First-principles data

According to DFT-r2SCAN, Pb3ZrTi2O9 (Cm) (remark: signs depend on the cell's orientation) has an e11 of -4.42 C m⁻², an e12 of -1.74 C m⁻², an e13 of -0.42 C m⁻², an e15 of -1.18 C m⁻², an e24 of 1.28 C m⁻² and an e26 of -5.10 C m⁻².

According to r²SCAN+rVV10 and r²SCAN, Zn(NH3)CO3 (Pna2_1, #33) (remark: signs depend on the cell's orientation) has an e15 of -0.18 C m⁻², an e24 of 0.06 C m⁻², an e31 of -0.28 C m⁻², an e32 of 0.03 C m⁻² and an e33 of -0.18 C m⁻².

According to r²SCAN+rVV10 and r²SCAN, ZnInAlTe3Se (P1, #1) (remark: signs depend on the cell's orientation) has an e21 of 0.00 C m⁻², an e22 of -0.03 C m⁻², an e23 of -0.01 C m⁻², an e24 of 0.01 C m⁻², an e25 of -0.11 C m⁻² and an e26 of -0.01 C m⁻².

At the r²SCAN+rVV10 and r²SCAN level, AsTeS2 (P1, #1) (remark: signs depend on the cell's orientation) shows an e11 of -0.27 C m⁻², an e12 of 0.00 C m⁻², an e13 of -0.14 C m⁻², an e14 of 0.02 C m⁻², an e15 of 0.02 C m⁻² and an e16 of 0.03 C m⁻².

At the r²SCAN+rVV10 and r²SCAN level, ordered Mg0.5Cd0.5Se (Cm, #8) (remark: signs depend on the cell's orientation) shows an e11 of -0.15 C m⁻², an e12 of 0.19 C m⁻², an e13 of -0.01 C m⁻², an e15 of -0.26 C m⁻², an e24 of 0.07 C m⁻² and an e26 of 0.15 C m⁻².

According to DFT-r2SCAN, α-BiB3O6 (C2, #5) (remark: signs depend on the cell's orientation) has an e34 of -0.54 C m⁻² and an e36 of -0.33 C m⁻².

According to r²SCAN+rVV10 and r²SCAN, InSe3 (P1) (remark: signs depend on the cell's orientation) has an e11 of 0.34 C m⁻², an e12 of -0.07 C m⁻², an e13 of -0.17 C m⁻², an e14 of -0.11 C m⁻², an e15 of -0.08 C m⁻² and an e16 of -0.04 C m⁻².

At the DFT-r2SCAN level, KLiN2H4S2O6 (P2_1, #4) (remark: signs depend on the cell's orientation) shows an e14 of 0.05 C m⁻², an e16 of -0.03 C m⁻², an e21 of -0.08 C m⁻², an e22 of -0.17 C m⁻², an e23 of 0.10 C m⁻² and an e25 of 0.03 C m⁻².

According to r²SCAN+rVV10 and r²SCAN, C3H5NO2SZn (P2_12_12_1, #19) (remark: signs depend on the cell's orientation) has an e14 of 0.14 C m⁻², an e25 of -0.01 C m⁻² and an e36 of -0.11 C m⁻².

At the DFT-r2SCAN level, BiGa2Al(BO3)4 (C2) (remark: signs depend on the cell's orientation) shows an e14 of 0.21 C m⁻², an e16 of -0.04 C m⁻², an e21 of -0.42 C m⁻², an e22 of 0.53 C m⁻², an e23 of -0.02 C m⁻² and an e25 of 0.16 C m⁻².

At the DFT-r2SCAN level, Sr2Zn2O2TeSe (P3m1, #156) (remark: signs depend on the cell's orientation) shows an e15 of -0.38 C m⁻², an e22 of 0.08 C m⁻², an e31 of -0.30 C m⁻² and an e33 of 0.08 C m⁻².

At the DFT-r2SCAN level, CdP2 (I4_122, #98) (remark: signs depend on the cell's orientation) shows an e14 of -0.27 C m⁻².

At the r²SCAN+rVV10 and r²SCAN level, YAgTe2 (P-42_1m, #113) (remark: signs depend on the cell's orientation) shows an e14 of -0.09 C m⁻² and an e36 of -0.55 C m⁻².

At the DFT-r2SCAN level, LaTiTaO6 (C2, #5) (remark: signs depend on the cell's orientation) shows an e14 of 0.10 C m⁻², an e16 of -0.02 C m⁻², an e21 of -0.04 C m⁻², an e22 of 0.15 C m⁻², an e23 of -0.13 C m⁻² and an e25 of 0.07 C m⁻².

At the r²SCAN+U and HSE06 level, CaLaCrMoO6 (Pc) (remark: signs depend on the cell's orientation) shows an e11 of 0.17 C m⁻², an e12 of -0.17 C m⁻², an e13 of -0.18 C m⁻², an e15 of 0.01 C m⁻², an e24 of -0.04 C m⁻² and an e26 of -0.09 C m⁻².

At the DFT-r2SCAN level, Hf3Pd4Bi4 (I-42m, #121) (remark: signs depend on the cell's orientation) shows an e14 of 0.10 C m⁻² and an e36 of 0.09 C m⁻².

According to DFT-r2SCAN, CsCN7 (P2_12_12_1, #19) (remark: signs depend on the cell's orientation) has an e14 of 0.07 C m⁻², an e25 of 0.00 C m⁻² and an e36 of 0.01 C m⁻².

At the DFT-r2SCAN level, SrAl2SiO3N2 (P2_12_12_1, #19) (remark: signs depend on the cell's orientation) shows an e14 of 0.24 C m⁻², an e25 of 0.25 C m⁻² and an e36 of -0.02 C m⁻².

At the r²SCAN+rVV10 and r²SCAN level, ZnAl2TeSe3 (P1, #1) (remark: signs depend on the cell's orientation) shows an e21 of -0.01 C m⁻², an e22 of -0.01 C m⁻², an e23 of -0.01 C m⁻², an e24 of 0.00 C m⁻², an e25 of 0.09 C m⁻² and an e26 of 0.00 C m⁻².

At the DFT-r2SCAN level, tetragonal spinel LiZnNbO4 (P4_322, #95) (remark: signs depend on the cell's orientation) shows an e14 of -0.12 C m⁻².

At the DFT-r2SCAN level, AsPO5 (P212121) (remark: signs depend on the cell's orientation) shows an e14 of 0.10 C m⁻², an e25 of 0.05 C m⁻² and an e36 of 0.05 C m⁻².

According to r²SCAN+rVV10 and r²SCAN, Sr4GeTe5 (I4, #79) (remark: signs depend on the cell's orientation) has an e14 of 0.19 C m⁻², an e15 of -0.66 C m⁻², an e31 of -0.11 C m⁻² and an e33 of -0.08 C m⁻².

At the DFT-r2SCAN level, SrCa2(TeO3)3 (P2_1, #4) (remark: signs depend on the cell's orientation) shows an e14 of 0.06 C m⁻², an e16 of -0.09 C m⁻², an e21 of -0.13 C m⁻², an e22 of 0.14 C m⁻², an e23 of -0.05 C m⁻² and an e25 of 0.06 C m⁻².

At the r²SCAN+rVV10 and r²SCAN level, γ-Hf(H2PO4)(PO4)·2H2O (remark: signs depend on the cell's orientation) shows an e14 of 0.00 C m⁻², an e16 of -0.03 C m⁻², an e21 of -0.25 C m⁻², an e22 of 0.05 C m⁻², an e23 of -0.05 C m⁻² and an e25 of -0.20 C m⁻².